Computed values

formula; symmetry; system; theory; result
TiZrPb2O6; Imm2; -; PBEsol+U; calculated E_gap 2.55 eV
NbZrSr2O6; P4/mmm; -; SevenNet-l3i5 (machine-learned potential); lowest Γ-point phonon frequency excluding acoustic modes (imaginary reported as negative) -36.17 cm⁻¹
SC16 GaAs; Pa-3; under an applied pressure of 4 GPa; GFN1-xTB (tight binding); lowest Γ-point phonon frequency excluding acoustic modes (imaginary reported as negative) 56.98 cm⁻¹
Fe2PI; P-6m2; -; PET-OMat-S (machine-learned potential); "elastic stiffness constant C44 12.47 GPa; Poisson's ratio (Hill) 0.314; longitudinal acoustic velocity (polycrystalline average) 3.606 km s⁻¹; transverse wave speed cT in a polycrystalline solid 1.879 km s⁻¹; θD from the mean sound velocity 242.7 K"
Re7Mo3; P3m1; under an applied pressure of 5 GPa; DFT-PBEsol; relative change in volume ΔV/V0 -1.403 %
NbAlPb2O6; Amm2; -; DFT-PBEsol; hole effective mass mh* harmonically averaged over directions 0.456 m₀
beta-Ag2Te; P2_1/c; biaxially strained by -1.5% in the (001) plane; DFT-PBEsol; "DOS near EF (about ±0.4 eV) 0.141 states/eV per atom; energy difference ΔE with respect to the unstrained lattice 2.642 meV/atom; half-trace of the in-plane stress tensor (compression negative) -1.310 GPa"
CoRh; P-6m2; biaxially strained by +1% in the (11-20) plane; DFT-PBEsol; magnetization M 1.21 μB per atom